Relaxed structures from a DFT study of these cases:
- Nb in place of one Rh atom 0.2 Å below the Al/Rh-terminated RhAl(110) surface
- Nb in place of one Rh atom 2.3 Å below the Al/Rh-terminated RhAl(110) surface
- Nb in place of one Rh atom 4.3 Å below the Al/Rh-terminated RhAl(110) surface

They can include metastable forms, forms that only their symmetry keeps from distorting, and reference structures, such as a clean host or a free molecule. Many lattices were held, and may come from another functional. Learned potentials proposed many of the starting structures, and made any amorphous part.

A slab (36 Al, 1 Nb and 35 Rh atoms), relaxed in rev-vdW-DF2 with the first 24 atoms held:
72
Lattice="8.9631 0 0 -2.9877 8.4505 0 0 0 24.1" pbc="T T F"
Rh 4.482 0 5.5
Al 1.992 0.704 5.5
Rh -0.498 1.408 5.5
Al 5.975 2.113 5.5
Rh 3.486 2.817 5.5
Al 0.996 3.521 5.5
Rh -1.494 4.225 5.5
Al 4.979 4.929 5.5
Rh 2.49 5.634 5.5
Al 0 6.338 5.5
Rh -2.49 7.042 5.5
Al 3.984 7.746 5.5
Al 0 0 7.613
Rh 6.473 0.704 7.613
Al 3.984 1.408 7.613
Rh 1.494 2.113 7.613
Al -0.996 2.817 7.613
Rh 5.477 3.521 7.613
Al 2.988 4.225 7.613
Rh 0.498 4.929 7.613
Al -1.992 5.634 7.613
Rh 4.482 6.338 7.613
Al 1.992 7.042 7.613
Rh -0.498 7.746 7.613
Rh 4.482 -0.001 9.721
Al 1.992 0.704 9.711
Rh -0.498 1.409 9.721
Al 5.975 2.113 9.712
Rh 3.489 2.819 9.72
Al 0.997 3.519 9.709
Rh 7.467 4.224 9.72
Al 4.979 4.929 9.713
Rh 2.492 5.634 9.719
Al -0.002 6.34 9.709
Rh 6.47 7.04 9.72
Al 3.984 7.745 9.712
Al 0.002 0 11.837
Rh 6.473 0.704 11.816
Al 3.981 1.408 11.837
Rh 1.499 2.113 11.817
Al -0.995 2.823 11.848
Rh 5.481 3.523 11.825
Al 2.987 4.229 11.849
Rh 0.498 4.929 11.796
Al -1.991 5.629 11.85
Rh 4.477 6.335 11.825
Al 1.99 7.036 11.847
Rh -0.504 7.745 11.817
Rh 4.465 0.002 13.893
Rh -0.483 1.405 13.893
Rh 3.491 2.809 13.906
Rh -1.455 4.24 13.921
Rh 2.451 5.618 13.921
Rh 6.467 7.049 13.906
Al 1.991 0.704 13.987
Al 5.982 2.114 13.951
Al 0.994 3.533 13.952
Al 4.979 4.929 13.97
Al 0.001 6.325 13.953
Al 3.976 7.744 13.951
Rh 6.472 0.703 15.935
Rh 1.474 2.201 15.96
Rh 5.498 3.493 15.954
Rh 4.458 6.365 15.954
Rh -0.481 7.657 15.96
Al 0.034 0.022 16.164
Al 3.948 1.385 16.164
Al 7.913 2.717 16.174
Al 3.124 4.202 16.173
Al 6.831 5.655 16.175
Al 2.043 7.138 16.174
Nb 0.496 4.928 16.336

A slab (36 Al, 1 Nb and 35 Rh atoms), relaxed in rev-vdW-DF2 with the first 24 atoms held:
72
Lattice="8.9631 0 0 -2.9877 8.4505 0 0 0 24.1" pbc="T T F"
Rh 4.482 0 5.5
Al 1.992 0.704 5.5
Rh -0.498 1.408 5.5
Al 5.975 2.113 5.5
Rh 3.486 2.817 5.5
Al 0.996 3.521 5.5
Rh -1.494 4.225 5.5
Al 4.979 4.929 5.5
Rh 2.49 5.634 5.5
Al 0 6.338 5.5
Rh -2.49 7.042 5.5
Al 3.984 7.746 5.5
Al 0 0 7.613
Rh 6.473 0.704 7.613
Al 3.984 1.408 7.613
Rh 1.494 2.113 7.613
Al -0.996 2.817 7.613
Rh 5.477 3.521 7.613
Al 2.988 4.225 7.613
Rh 0.498 4.929 7.613
Al -1.992 5.634 7.613
Rh 4.482 6.338 7.613
Al 1.992 7.042 7.613
Rh -0.498 7.746 7.613
Al 1.995 0.705 9.697
Rh -0.498 1.408 9.717
Al 5.972 2.112 9.697
Rh 3.488 2.82 9.726
Al 0.998 3.527 9.715
Rh -1.49 4.228 9.722
Al 4.976 4.932 9.717
Rh 2.49 5.634 9.725
Al 0.003 6.335 9.717
Rh 6.469 7.039 9.722
Al 3.981 7.74 9.715
Rh 1.491 8.448 9.726
Rh 6.464 0.716 11.801
Rh 1.503 2.101 11.801
Al -0.991 2.82 11.821
Rh 5.493 3.511 11.809
Al -1.992 5.634 11.835
Rh -0.514 7.757 11.808
Al 5.971 8.447 11.821
Al 3.984 1.408 11.86
Al 2.988 4.237 11.865
Rh 0.523 4.939 11.85
Rh 4.457 6.328 11.85
Al 1.992 7.031 11.865
Rh -0.497 1.409 13.883
Rh 3.492 2.848 13.909
Al 0.969 3.409 13.925
Rh -1.456 4.213 13.914
Al 5.101 4.868 13.931
Al -0.121 6.399 13.931
Rh 6.436 7.055 13.914
Al 4.012 7.859 13.925
Rh 1.489 8.419 13.909
Al 2.008 0.714 13.98
Al 5.96 2.103 13.979
Nb 2.49 5.634 14.354
Rh 0.618 4.972 15.92
Rh 4.363 6.295 15.92
Rh 6.476 0.692 15.985
Rh 1.492 2.125 15.985
Rh 5.51 3.524 15.993
Rh -0.53 7.743 15.993
Al -1.991 5.634 16.109
Al 0.001 0.037 16.161
Al 3.984 1.408 16.181
Al 7.967 2.78 16.161
Al 3.079 4.014 16.561
Al 1.901 7.253 16.562

A slab (36 Al, 1 Nb and 35 Rh atoms), relaxed in rev-vdW-DF2 with the first 24 atoms held:
72
Lattice="8.9631 0 0 -2.9877 8.4505 0 0 0 24.1" pbc="T T F"
Rh 4.482 0 5.5
Al 1.992 0.704 5.5
Rh -0.498 1.408 5.5
Al 5.975 2.113 5.5
Rh 3.486 2.817 5.5
Al 0.996 3.521 5.5
Rh -1.494 4.225 5.5
Al 4.979 4.929 5.5
Rh 2.49 5.634 5.5
Al 0 6.338 5.5
Rh -2.49 7.042 5.5
Al 3.984 7.746 5.5
Al 0 0 7.613
Rh 6.473 0.704 7.613
Al 3.984 1.408 7.613
Rh 1.494 2.113 7.613
Al -0.996 2.817 7.613
Rh 5.477 3.521 7.613
Al 2.988 4.225 7.613
Rh 0.498 4.929 7.613
Al -1.992 5.634 7.613
Rh 4.482 6.338 7.613
Al 1.992 7.042 7.613
Rh -0.498 7.746 7.613
Rh 4.485 0.013 9.723
Al 1.992 0.704 9.748
Rh 8.462 1.395 9.723
Al 5.978 2.117 9.718
Rh 3.498 2.808 9.723
Al 1.007 3.494 9.675
Rh 7.459 4.222 9.721
Al 4.98 4.929 9.716
Rh 2.5 5.637 9.721
Al -0.011 6.365 9.675
Rh 6.461 7.051 9.723
Al 3.981 7.742 9.719
Rh 6.473 0.704 11.845
Rh 1.491 2.123 11.844
Rh 5.478 3.509 11.849
Rh 4.481 6.35 11.849
Rh -0.495 7.736 11.844
Al 0.02 0.007 11.868
Al 3.964 1.401 11.868
Al 7.93 2.756 11.857
Al 3.067 4.206 11.858
Nb 0.498 4.93 11.893
Al 6.892 5.653 11.859
Al 2.029 7.104 11.856
Rh 4.481 0.007 13.946
Rh 8.466 1.402 13.946
Rh 3.491 2.81 13.947
Rh 7.455 4.219 13.925
Rh 2.503 5.64 13.925
Rh 6.468 7.05 13.947
Al 1.992 0.704 14.002
Al 5.971 2.113 14.017
Al 4.979 4.93 14.021
Al 3.987 7.746 14.017
Al 1.008 3.487 14.107
Al -0.014 6.372 14.107
Rh 6.473 0.704 16.009
Rh 1.503 2.091 16.048
Rh 5.466 3.518 16.021
Rh 4.493 6.341 16.021
Rh -0.508 7.768 16.048
Rh 0.498 4.93 16.061
Al 8.955 0.006 16.2
Al 3.992 1.403 16.2
Al 7.958 2.828 16.197
Al 2.977 4.246 16.186
Al -1.981 5.613 16.186
Al 2.001 7.032 16.197
